DFT results

- Ac2CuCoO6 in C2/m: r²SCAN+U volume 12 A^3/atom
- C15H13ClN4O4 in P-1: r²SCAN+rVV10 volume 10 A^3/atom